* trigonal ordered CaI<sub>0.5</sub>Br<sub>1.5</sub> (space group P-3m1): HSE06 calculated bandgap 5.3 eV
* monoclinic Ca<sub>2</sub>RhSb<sub>2</sub> (space group C2/m): r²SCAN+rVV10 average Bader charge of Ca 1.37 e, average Bader charge of Rh -1.06 e, average Bader charge of Sb -0.84 e
* tetragonal CaY<sub>2</sub>Co (space group P4/mmm): r2SCAN NN Y–Co separation 2.94 Å, shortest Ca–Ca distance 3.48 Å
* Rb3Pu2Br8 (space group C2/m): r²SCAN+U bare plasma frequency ω<sub>pl</sub> 0.26 eV, Fermi velocity v<sub>F</sub> (rms) 0.33 ×10⁵ m/s, ρ<sub>0</sub> × λ 331 ×10⁻¹⁶ Ω m², plasma frequency along the direction where it is lowest 0.02 eV, maximum plasma energy ħω_p 0.45 eV, electrical resistivity times electron mean free path (ρ·λ) for transport along the best axis 118 ×10⁻¹⁶ Ω m²
* ScHf3N (space group Pmn21): r2SCAN mean Sc Bader volume 12.5 Å^3, mean Hf Bader volume 22.9 Å^3, mean N Bader volume 12.1 Å^3
* monoclinic C<sub>11</sub>H<sub>16</sub>NO<sub>5</sub>P (space group P2<sub>1</sub>): r²SCAN+rVV10 m<sub>e</sub>* 5.30 m0
* orthorhombic MnPd<sub>14</sub>Pt (space group Amm2): r2SCAN calculated fundamental gap including spin–orbit effects 0.00 eV
* orthorhombic Cu<sub>3</sub>TaS<sub>4</sub> (space group Pmn2<sub>1</sub>): r2SCAN electron effective mass along the b axis 1.5 m0, electron mass parallel to the c-axis 1.5 m0, electron effective mass along [100] 4.2 m0